First-principles data

vapor-phase GeH(SiH$_{3}$) splitting into neutral GeH and SiH$_{3}$ fragments; B2GP-PLYP-D3(BJ)//ωB97X-D3(BJ) (remark: not checked against measurements); bond strength (BDE, 0 K) 2.42 eV
gas-phase dissociation Si(OH)(OEt) → Si(OH) + OEt; CCSD(T)//ωB97X-D3(BJ) (remark: not checked against measurements; a structure keeps a stray imaginary mode); bond strength (BDE, 0 K) 4.86 eV
the gas-phase dissociation SnF(NH2) → SnF + NH2; CCSD(T)//ωB97X-D3(BJ) (remark: not checked against measurements); bond strength (BDE, 0 K) 3.37 eV
RuF + O channel of gas-phase RuOF dissociation; ωB97M-V//ωB97X-D3(BJ) (remark: not checked against measurements; unsure, as CCSD(T) disagrees; a ground state's spin is unsure); bond strength (BDE, 0 K) 4.90 eV
the gas-phase dissociation Ta(NtBu)(NH2)2 → Ta(NtBu)(NH2) + NH2; r2SCAN-D4//ωB97X-D3(BJ) (remark: not checked against measurements); bond strength (BDE, 0 K) 4.55 eV
gas-phase dissociation SnH2(NCMe) → SnH(NCMe) + H, NCMe: acetonitrile; PBE0-D3(BJ)//ωB97X-D3(BJ) (remark: not checked against measurements); bond strength (BDE, 0 K) 2.58 eV
TaF$_{3}$ + H channel of gas-phase TaHF$_{3}$ dissociation; PBE0-D3(BJ)//ωB97X-D3(BJ) (remark: not checked against measurements); bond strength (BDE, 0 K) 2.63 eV
the gas-phase dissociation HfEt(NMe2) → Hf(NMe2) + C2H5; CCSD(T)//ωB97X-D3(BJ) (remark: not checked against measurements; the spin-orbit correction may lower a closed shell slightly too much); bond strength (BDE, 0 K) 2.85 eV
gas-phase dissociation Si(NMe2)(OMe)3 → Si(NMe2)(OMe)2 + OCH3; ωB97M-V//ωB97X-D3(BJ) (remark: not checked against measurements); bond strength (BDE, 0 K) 5.29 eV
NbCl$_{4}$(OH$_{2}$) + Cl channel of gas-phase NbCl$_{5}$(OH$_{2}$) dissociation; r2SCAN-D4//ωB97X-D3(BJ) (remark: not checked against measurements); bond strength (BDE, 0 K) 3.13 eV
RuI(CO) + I channel of gas-phase RuI$_{2}$(CO) dissociation; B2GP-PLYP-D3(BJ)//ωB97X-D3(BJ) (remark: not checked against measurements; a ground state's spin is unsure); bond strength (BDE, 0 K) 2.52 eV
gas-phase dissociation AlMe2Et → AlMe2 + C2H5; B2GP-PLYP-D3(BJ)//ωB97X-D3(BJ) (remark: not checked against measurements); bond strength (BDE, 0 K) 3.20 eV